{"formula": "gas-phase dissociative ionization e⁻ + AsH2(NEtMe) → AsH(NEtMe) + H⁺ + 2 e⁻", "xc": "r2SCAN-D4//ωB97X-D3(BJ)", "remark": "not checked against measurements", "thermodynamic threshold energy at 0 K [eV]": 16.32}
{"formula": "CrB-type TaB", "case": "grain-boundary-free, perfectly rough surfaces (p = 0), orientationally averaged", "xc": "r2SCAN + a Boltzmann size-effect model", "remark": "not checked against measurements; its bulk resistivity comes from a calculation that missed its lab check", "square-wire resistivity at 295 K and 5 nm linewidth [uOhm cm]": 38.8, "square-wire resistivity at 295 K and 10 nm linewidth [uOhm cm]": 24.0, "square-wire resistivity at 295 K and 20 nm linewidth [uOhm cm]": 16.4, "square-wire resistivity at 295 K and 50 nm linewidth [uOhm cm]": 11.9}
{"formula": "a shorted capacitor of wurtzite AlN (0001) between V(110) electrodes", "case": "8 cation planes thick, bcc V strained to fit the film, abrupt single-domain model", "xc": "PBEsol with a finer k-mesh on r2SCAN+rVV10 geometries", "remark": "the same calculation in r2SCAN+rVV10 missed its lab check; includes any change in the interface's bonding", "ΔΦ_B for electrons (P away from electrode − P toward electrode) [eV]": -0.96}
{"formula": "amorphous InZnO_x (In/Zn = 1/5)", "case": "O atom (neighbours Zn at 1.97 Å (which has 4 O), Zn at 1.97 Å (4 O), Zn at 1.98 Å (4 O), Zn at 2.02 Å (4 O); 2.38 Å from the defect) at interstitial H (charge 0; as H on metal; nearest metals Zn at 1.7 Å, Zn at 1.7 Å, Zn at 2.6 Å, Zn at 2.8 Å and Zn at 2.9 Å)", "xc": "LAK on r2SCAN geometries", "remark": "a learned potential made the glass; this form is never the stable one in HSE06", "isotropic ¹⁷O hyperfine constant a_iso [MHz]": -50.4, "¹⁷O hyperfine principal value (smallest in magnitude) [MHz]": -30.1, "intermediate-magnitude principal value of the ¹⁷O hyperfine tensor [MHz]": -30.4, "¹⁷O HFC tensor principal value of greatest magnitude [MHz]": -90.8}
{"formula": "oxygen vacancy near the a-Al2O3/a-InGa3Zn2O8 interface", "case": "4.0 Å deep in a-Al2O3 from interface 2, bonded to 3 Al, for E_F at the valence band edge of a-InGa3Zn2O8 and O2 molecules as the reservoir", "xc": "HSE06", "remark": "one site in one model; the defect moves or rebonds away from this site; a lower structure may be missing; not checked against measurements", "E_form(q = +2) [eV]": -2.60}
{"formula": "PH3(ads) on clean Ir(111)", "case": "coverage 0.98 per nm², reacted: split into PH2 (on Ir) and H (on Ir), 1 P-H bond opened", "xc": "vdW-DF2", "remark": "the same calculation in r2SCAN+rVV10 missed its lab check; other products may be lower", "energy change on reactive adsorption of the gas-phase molecule (negative if exothermic) [eV]": -1.43}
{"formula": "Au", "sg": "Fm-3m", "case": "hydrogen hopping between interstitial positions, tunneling neglected, 1 bar H2, assuming a dilute solution and no compound formation", "xc": "r2SCAN + harmonic transition-state theory", "remark": "this method missed its lab check on activation energies", "log₁₀ of the permeability Φ (atoms m⁻¹ s⁻¹) at 100 °C": 5.6, "log₁₀ of the permeability Φ (atoms m⁻¹ s⁻¹) at 400 °C": 11.8, "log₁₀ of the permeability Φ (atoms m⁻¹ s⁻¹) at 800 °C": 14.7}
{"formula": "wurtzite CoO(0001) with 5.7 bridging OH per nm² (a model of native cobalt oxide)", "case": "aniline adsorbed, 1.40 nm² periodic slab model", "xc": "transition-state theory on optB88-vdW//r2SCAN+rVV10", "remark": "not checked against measurements; includes a rearrangement of the surface; this method nearly closes the oxide's gap", "activation energy of non-dissociative desorption at 250 °C (Arrhenius) [eV]": 1.48, "log10 of the first-order rate constant for molecular desorption in s⁻¹ at 150 °C": 0.3, "log10 of the first-order rate constant for molecular desorption in s⁻¹ at 250 °C": 3.7, "log10 of the first-order rate constant for molecular desorption in s⁻¹ at 350 °C": 6.0, "log10 of the first-order rate constant for molecular desorption in s⁻¹ at 450 °C": 7.6}
{"formula": "NiSi", "sg": "Pnma", "case": "random substitution of silicon by boron, 24% of Si sites, equivalent to 12.0 per 100 total lattice sites", "xc": "r2SCAN on PBEsol geometries", "remark": "a cell changed shape, which a film might not allow", "approximate relative contribution of nickel to the PDOS at E_F [%]": 82, "approximate relative contribution of silicon to the PDOS at E_F [%]": 13, "approximate relative contribution of boron to the PDOS at E_F [%]": 5}
{"formula": "subsurface interstitial C under the Al-terminated RuAl(100) surface", "case": "1.4 C atoms/nm², most stable site up to 2.15 Å deep", "xc": "rev-vdW-DF2", "h_C above the clean-surface top atomic plane [Å]": -1.09, "r(C–nearest Al) [Å]": 2.00, "r(C–nearest Ru) [Å]": 2.04, "net Bader charge of C [e]": -1.52}
{"formula": "clean amorphous InGaZnO4", "case": "Cl atom (bonded to Si, and to Ga of the surface) of intact adsorbed SiHCl3, areal coverage of 0.86 per square nanometer", "xc": "r2SCAN ΔSCF on r2SCAN+rVV10 geometries", "remark": "its lab check passed, but had no case like this; one small patch, and a learned potential made the glass; partly dissociated, with a bond stretched by over 18%; at best metastable, as a reacted form is lower", "binding energy E_b of the chlorine 2p3/2 level with respect to the vacuum level of the surface without adsorbates (calibrated to one measured line) [eV]": 205.23}
{"formula": "α-GeTe", "sg": "R3m", "case": "interstitial Li, with the pure elements as reservoirs", "xc": "rev-vdW-DF2 with HSE06 band edges", "remark": "a lower state may be missing; not checked against measurements", "energy of defect formation with the Fermi level at the gap centre [eV]": -0.38, "defect charge state q (E_F at midgap) [e]": 1}